Calculated properties

Formula & Case & Theory & Shortest C_ads–Ru_surf bond distance [Å] \\
\hline
3-hexyne adsorbed on Ru(0001), with a quarter layer of O in hcp hollows (2×2) & coverage 0.99 per nm², intact & rev-vdW-DF2 & 2.07 \\